Simulation summary

Crystal & Symmetry & System & Method & Remark & Result \\
\hline
In2AlGa2P4As & Cm & -2.4% uniaxial strain along [100] & HSE06 & - & d$_{max}$ from In to its first coordination shell 2.600 Å; mean transverse normal strain 0.565 % \\
Li9BiSb2 & Immm & -1.5% biaxial strain in the (001) plane & DD-r2SCANH & - & calculated minimum direct band gap 1.553 eV \\
Sc$_{5}$IrIn$_{4}$ & #123 & -0.5% (001) biaxial strain & vdW-DF-C09 & - & DOS near E$_{F}$ (about ±0.2 eV) 0.854 states/eV per atom \\
Nb$_{6}$Pt$_{7}$ & #166 & - & LDA & doubtful: it includes the strain energy of another functional's geometry & E$_{f}$ -0.46 eV/atom \\